Computed values

Ta (Im-3m), N migration by the interstitial mechanism by PBEsol + harmonic transition-state theory on rescaled r2SCAN geometries and vibrations (remark: the same calculation in r2SCAN missed its lab check on diffusivities) -> base-10 logarithm of the diffusivity D (m²/s) at 100 °C -26.9, base-10 logarithm of the diffusivity D (m²/s) at 400 °C -17.8, base-10 logarithm of the diffusivity D (m²/s) at 800 °C -13.7, effective activation energy of diffusivity, −k_B d(ln D)/d(1/T), at 400 °C 1.50 eV, common logarithm of the diffusion frequency factor D₀ in m²/s at 400 °C -6.6
otherwise adsorbate-free AlN(11-20), reaction C2H5* + H* → C2H6(g) (recombinative desorption) at two bonded surface atoms (Al-C2H5 and N-H), simulation box cross-sectional area: 1.07 nm2 by RPBE//r2SCAN+rVV10 (remark: r2SCAN+rVV10 missed its lab check on barriers) -> activation energy E_a 1.45 eV
Mo/o-Hf₀.₅Zr₀.₅O₂/Mo stack in short circuit ((001)-oriented Pca2_1 film, (110)-oriented metal), 8 cation planes thick, ordered alloy, bcc Mo strained to the oxide's in-plane lattice, abrupt single-domain model, P relative to fluorite (cubic), top Mo electrode with its interface plane replaced by Nb, P away from the top interface by TASK on r2SCAN+rVV10 geometries (remark: not checked against measurements) -> out-of-plane electric field E_film (negative if opposed to the polarization P) 3.5 MV/cm
a single Ni adatom at a B step (with a triangular microfacet) of Rh(111) by transition-state theory on PBEsol (remark: the same calculation in r2SCAN+rVV10 missed its lab check on barriers; the prefactor is assumed, and may be tenfold off) -> exchange-mediated step-descent rate per path, 25 °C 6400 s⁻¹, exchange-mediated step-descent rate per path, 100 °C 340000 s⁻¹, exchange-mediated step-descent rate per path, 250 °C 3.2e+07 s⁻¹, exchange-mediated step-descent rate per path, 400 °C 3.9e+08 s⁻¹
single oxygen vacancy with an added NH unit near the amorphous Al₂O₃/amorphous SiO₂ heterointerface, 0.6 Å from interface 1 on the amorphous Al₂O₃ side by HISS (remark: one site in one model; the glass itself may hold the carrier; the same calculation in HSE06 missed its lab check) -> E_t − E_v (+2/+1), a-Al₂O₃ 0.67 eV
α-cristobalite SiO2(101) with 4.9 single silanols per nm², reaction O-H* + O-WF5* → (O)2WF4* + HF (later ligand exchange; following O-H* + WF6 → O-WF5* + HF; the grafted W is bonded to one O of the surface), 1.63 nm² cell by ωB97M-V//r2SCAN+rVV10 (remark: r2SCAN+rVV10 missed its lab check on barriers) -> barrier height 1.28 eV, activation energy of the reverse reaction starting from the adsorbed products 0.40 eV
Si(001)/SiO₂/HfO₂ stack, Si atom (bonded to 3 Si at 2.31 to 2.33 Å and 1 Sb at 2.54 Å; bonded to the added Sb; 2.1 Å into the Si from the Si/SiO2 interface at the channel's upper face) at a Si dangling bond (backed by two Si and one O) with Sb in place of the Si (charge 0; 0.3 Å into the Si from the Si/SiO2 interface at the channel's upper face) in a stack by PBEsol ΔSCF on HSE06 geometries (remark: atoms' shifts narrowly missed their lab check; one small model of the interface; the frozen core made Si's shifts 12% too large in test molecules) -> Si 2p core-level shift relative to the same atom in the defect-free structure 0.08 eV, initial-state part of the defect-induced Si 2p BE shift (same atom, with vs. without the defect) 0.18 eV, final-state (screening) contribution to the Si 2p binding energy shift relative to the same atom in the defect-free structure -0.10 eV
amorphous SrTiO₃ network, reaction Ti-O + HF → Ti-F + H-O of one molecule with one Ti-O bond, at one 1.84 Å bond picked for a low product, with the attacked Ti bonded to 5 O, and the leaving O to 1 Ti and 4 Sr at angles of 89°, 95°, 105° and 159° to the bond by r2SCAN+rVV10 (remark: this method missed its lab check on reaction energies; a learned potential made the glass; other bonds change too; the search is unsure in glasses with a metal; the molecule falls apart with no barrier; the attacked bond doesn't fully break) -> Δ_rG at 25 °C and gas partial pressures of 1 bar each -1.74 eV, Δ_rG at 400 °C and gas partial pressures of 1 bar each -1.17 eV, Δ_rG at 900 °C and gas partial pressures of 1 bar each -0.44 eV
aqueous-phase oxidation of the germanium–hydrogen bond of Ge(GeH₃)F₂-H, a cluster representing germanium, by peroxyacetic acid, microsolvated by 3 additional H2O, c(etchant) = 1 mol/L, oxidation in multiple steps by ωB97M-V/C-PCM//B3LYP-D4 (remark: this method missed its lab check; in ωB97M-V/SMD it lies below a neighboring minimum, so is no barrier from that side) -> ΔG at 25 °C from the separated reactants to the first transition state (Ge–O bond formation with hydrogen transfer) 35.1 kJ/mol
AlAs:C (F-43m, N_C = 6.8×10²⁰ cm⁻³, 3.12% of Al sites), without spin-orbit coupling, periodic arrangement of neutral dopant atoms, undoped bulk r2SCAN cell dimensions by HSE06 on r2SCAN geometries (remark: not checked against measurements; other states lie between the host-like edges) -> theoretical change in the gap between the host-like VBM and CBM on doping -0.030 eV, theoretical HOMO–LUMO gap of the doped supercell over the sampled k-points 0.041 eV
amorphous In-Zn mixed oxide with a molar In-to-Zn ratio of 5:1, O atom (neighbours In at 2.15 Å (which has 6 O), In at 2.16 Å (5 O), In at 2.18 Å (6 O), In at 2.31 Å (5 O); 2.44 Å from the defect) at an O vacancy holding one H (charge +1; as H on metal; the missing O was bonded to 4 In; nearest metals In at 2.1 Å, In at 2.2 Å, In at 2.2 Å, In at 2.4 Å and In at 3.8 Å) by r2SCAN ΔSCF (remark: not checked against measurements; a learned potential made the glass; includes a lasting rearrangement of the glass; without the cell's charged background, about 0.2 eV higher per unit of positive charge) -> O 1s core-level shift (CLS) from the mean O binding energy in the pristine film 0.40 eV
gas-phase dissociation PtCp2 → PtCp + Cp by r2SCAN-D4//ωB97X-D3(BJ) (remark: not checked against measurements) -> BDE at 0 K 3.26 eV
adsorbate-free β-Si₃N₄(0001), surface N atom (bonded to 2 Si, and to C of the adsorbate; 0.2 Å below the adsorbate-free surface's top heavy atom) beside reacted HCOOH (split into OH (on Si) and CHO (on N and Si)), coverage = 0.67/nm2 by r2SCAN on r2SCAN+rVV10 geometries (remark: the surface is metastable, as it has a lower form; other products may be lower) -> N Bader charge (ground state) -1.85 e
monoclinic gallium sesquioxide, Be-Ti pair (Be_Ga–Ti_Ga), charge-state-specific ground-state geometry by HSE06 (remark: the supercell may bias an open shell's anisotropy; not checked against measurements) -> ΔE^f (q = -1, E_F = E_v, hydrostatic, ΔV/V_0 = -1.5%) -69 meV, ΔE^f (q = -1, E_F = E_v, hydrostatic, ΔV/V_0 = +1.5%) 63 meV, E_form(ε_biax = -2%) − E_form(ε_biax = 0), (001) plane, q = -1, E_F = E_V -104 meV, E_form(ε_biax = +2%) − E_form(ε_biax = 0), (001) plane, q = -1, E_F = E_V -19 meV, ΔE_f (q = -1, E_F = E_VBM) at -1% strain under uniaxial stress along [100] -6 meV, ΔE_f (q = -1, E_F = E_VBM) at +1% strain under uniaxial stress along [100] 4 meV
BSG dielectric containing four boron atoms per 15 silicon atoms (represented by Si₃₀B₈O₇₂), reaction B-O + H2 → B-H + H-O of one molecule with one B-O bond, at a single B–O bond (length 1.38 Å) picked for a low-lying product, the B attacked having 3 O bonded and the O leaving having 2 B, angled 130° to the bond, molecule beside it, pre-reaction by r2SCAN+rVV10 (remark: the glass is a bond-switching model) -> interatomic distance from the attacked B center to the leaving-group O 1.38 Å, separation between the B under attack and the incoming molecule's attacking H 3.69 Å, H–H separation between the attacking and transferring atoms of the molecule 0.75 Å, interatomic distance between the departing O and the migrating H 2.83 Å
polar orthorhombic (Pca21) ZrO₂ with Sr on 6.25% of the cation sites and compensating vacancies on 3.12% of the O sites, (001) film, equibiaxial strain 0%, one SQS realization, cell contents Zr₃₀Sr₂O₆₂ by r2SCAN+rVV10 -> average first-shell bond length of Sr 2.455 Å